{"formula": "hexagonal MnS₈V₄", "sg": "P6₃/mmc", "xc": "r2SCAN meta-GGA", "Mn 3d PDOS per atom integrated over occupied states": 5.3, "barycentre of the filled part of the Mn 3d band referenced to the valence band edge E_v [eV]": -3.19, "V 3d PDOS per atom integrated over occupied states": 3.9, "barycentre of the filled part of the V 3d band referenced to the valence band edge E_v [eV]": -2.34, "S 3p PDOS per atom integrated over occupied states": 4.5, "barycentre of the filled part of the S 3p band referenced to the valence band edge E_v [eV]": -3.59}